| formula | space group | case | functional | remark | result |
|---|---|---|---|---|---|
| cubic Fe$_{3}$Si(110) surface | Fm$\bar{3}$m | 4.0 Å film | DFT-PBE | - | density of electronic states g(E) within roughly 0.2 eV on either side of the Fermi level 1.089 states/eV per atom; spin polarization near E$_{F}$ -57.27 %; maximum site-projected spin moment 2.674 μ_B |
| TiMoGe2 | P-6m2 | - | DFT (r2SCAN) | - | density of electronic states g(E) within roughly 0.2 eV on either side of the Fermi level 0.542 states/eV per atom; average Fermi velocity 3.922 10⁵ m/s |
| orthorhombic PW(100) surface | - | 11.5 Å film | DFT-PBEsol | - | density of electronic states g(E) within roughly 0.2 eV on either side of the Fermi level 0.490 states/eV per atom |
| cubic Sn$_{3}$Y | Pm$\bar{3}$m | - | DFT (LDA) | doubtful | density of electronic states g(E) within roughly 0.2 eV on either side of the Fermi level 0.476 states/eV per atom |
| monoclinic As$_{4}$Li$_{4}$NiPd(100) surface | C2/m | 18.9 Å film | DFT-PBEsol | - | density of electronic states g(E) within roughly 0.2 eV on either side of the Fermi level 0.203 states/eV per atom |
| rock-salt CTa(110) surface | Fm$\bar{3}$m | 7.9 Å film | vdW-DF-cx | - | density of electronic states g(E) within roughly 0.2 eV on either side of the Fermi level 0.426 states/eV per atom |
| tetragonal Co$_{2}$Si$_{2}$Zr(100) surface | I4/mmm | 3.7 Å film | DFT-PBEsol | - | density of electronic states g(E) within roughly 0.2 eV on either side of the Fermi level 0.906 states/eV per atom |
| rhombohedral AgMg | R$\bar{3}$m | - | BLYP | - | density of electronic states g(E) within roughly 0.2 eV on either side of the Fermi level 0.303 states/eV per atom |
| TaSi3C4 | P3m1 | (11-20) surface, 7.8 Å film | DFT-PBEsol | - | density of electronic states g(E) within roughly 0.2 eV on either side of the Fermi level 0.166 states/eV per atom |
| cubic Pt | Fm$\bar{3}$m | - | DFT-PBE | - | density of electronic states g(E) within roughly 0.2 eV on either side of the Fermi level 1.903 states/eV per atom; average Fermi velocity 4.071 10⁵ m/s |
| monoclinic CoCu(100) surface | C2/m | 4.1 Å film | DFT-PBE | - | density of electronic states g(E) within roughly 0.2 eV on either side of the Fermi level 0.961 states/eV per atom; spin polarization near E$_{F}$ -62.58 %; maximum site-projected spin moment 1.720 μ_B |
| AlCu | - | (11$\bar{2}$0) surface slab, about 10 Å thick, with Ga for the outermost Al | LDA+SOC | - | density of electronic states g(E) within roughly 0.2 eV on either side of the Fermi level 0.300 states/eV per atom |
| theta-Al2Cu | I4/mcm | (101) surface, 7.5 Å film | DFT (r2SCAN) | - | density of electronic states g(E) within roughly 0.2 eV on either side of the Fermi level 0.345 states/eV per atom |
| orthorhombic Ge$_{2}$HfPt | Pmn2$_{1}$ | - | DFT-PBE | - | density of electronic states g(E) within roughly 0.2 eV on either side of the Fermi level 0.388 states/eV per atom |
| Sc4CdPb | P-6m2 | (11-20) surface, 10.0 Å film | DFT-PBE | - | density of electronic states g(E) within roughly 0.2 eV on either side of the Fermi level 1.386 states/eV per atom |
| monoclinic Ba$_{2}$Si$_{6}$Sr(010) surface | C2/m | 4.0 Å film | DFT-PBEsol | doubtful | density of electronic states g(E) within roughly 0.2 eV on either side of the Fermi level 0.532 states/eV per atom |
| trigonal AlTi | P$\bar{3}$m1 | - | WC | - | density of electronic states g(E) within roughly 0.2 eV on either side of the Fermi level 0.776 states/eV per atom; average Fermi velocity 3.646 10⁵ m/s |
| face-centered cubic Ag(111) surface | - | 7.2 Å film | r²SCAN+rVV10 | doubtful | density of electronic states g(E) within roughly 0.2 eV on either side of the Fermi level 0.292 states/eV per atom |
| hexagonal PbTl$_{3}$(0001) surface | P6$_{3}$/mmc | 8.4 Å film | DFT (LDA) | doubtful | density of electronic states g(E) within roughly 0.2 eV on either side of the Fermi level 0.424 states/eV per atom |
| L12 Co$_{3}$Ti(111) surface | Pm$\bar{3}$m | 6.1 Å film | DFT-PBE | - | density of electronic states g(E) within roughly 0.2 eV on either side of the Fermi level 1.086 states/eV per atom; spin polarization near E$_{F}$ -56.35 %; maximum site-projected spin moment 1.278 μ_B |
| Pt3TeSSe4 | Cm | (010) surface, 5.7 Å film | DFT-PBEsol | - | density of electronic states g(E) within roughly 0.2 eV on either side of the Fermi level 0.455 states/eV per atom |
| rhombohedral As$_{2}$Cu$_{4}$Sr | R$\bar{3}$m | - | DFT-PBE | - | density of electronic states g(E) within roughly 0.2 eV on either side of the Fermi level 0.224 states/eV per atom |
| orthorhombic AsFe$_{2}$LaN(100) surface | Cmcm | 5.8 Å film | BLYP | doubtful | density of electronic states g(E) within roughly 0.2 eV on either side of the Fermi level 0.978 states/eV per atom |
| NbRh | - | (110) surface slab, about 8 Å thick | DFT (LDA) | - | density of electronic states g(E) within roughly 0.2 eV on either side of the Fermi level 1.159 states/eV per atom |
| C11b Cr2Al | I4/mmm | (110) surface, 4.1 Å film | DFT (LDA) | doubtful | density of electronic states g(E) within roughly 0.2 eV on either side of the Fermi level 0.997 states/eV per atom |
| HfTiN2 | P-3m1 | - | DFT-PBE | - | density of electronic states g(E) within roughly 0.2 eV on either side of the Fermi level 0.406 states/eV per atom; average Fermi velocity 4.353 10⁵ m/s |
| tetragonal CuTh$_{2}$(101) surface | I4/mcm | 11.1 Å film | r²SCAN+D3(BJ) | - | density of electronic states g(E) within roughly 0.2 eV on either side of the Fermi level 1.127 states/eV per atom |
| InBi | - | (100) film, about 12 Å thick, with Sb for the outermost Bi | DFT-PBEsol | - | density of electronic states g(E) within roughly 0.2 eV on either side of the Fermi level 0.437 states/eV per atom |
| orthorhombic IrPt(010) surface | Pmmn | 9.6 Å film | DFT-PBEsol | - | density of electronic states g(E) within roughly 0.2 eV on either side of the Fermi level 1.524 states/eV per atom |
| cubic Pd(001) surface | Fm$\bar{3}$m | 3.9 Å film | DFT-PBEsol | - | density of electronic states g(E) within roughly 0.2 eV on either side of the Fermi level 2.078 states/eV per atom |
| LaSe | - | (001) surface slab, about 9 Å thick | WC | - | density of electronic states g(E) within roughly 0.2 eV on either side of the Fermi level 0.483 states/eV per atom |
| Fe3CoB2 | Fmm2 | (110) surface, 5.4 Å film | DFT (LDA) | - | density of electronic states g(E) within roughly 0.2 eV on either side of the Fermi level 0.921 states/eV per atom; spin polarization near E$_{F}$ -38.78 %; maximum site-projected spin moment 2.535 μ_B |